Calculated properties

## tetragonal PdNiGe (P4/nmm, no. 129), molybdenum substitutional on palladium, 25% Mo
PBEsol results
electronic density of states near the Fermi level (within about 0.4 eV): 0.630 states/eV per atom

## tetragonal UAsS (P4/nmm, no. 129)
LDA results
electronic density of states near the Fermi level (within about 0.4 eV): 1.702 states/eV per atom
degree of spin polarisation around EF: 57.94 %
largest local spin magnetic moment μ_spin: 1.727 Bohr magnetons
expt.: ordered moment = 1.14 μB (for U, neutron diffraction)

## hexagonal TiCoAl (P6₃/mmc, no. 194)
SG4 results
electronic density of states near the Fermi level (within about 0.4 eV): 0.385 states/eV per atom

## L12 TiPd₃ (Pm-3m, no. 221)
MS-B86bl results
electronic density of states near the Fermi level (within about 0.4 eV): 0.681 states/eV per atom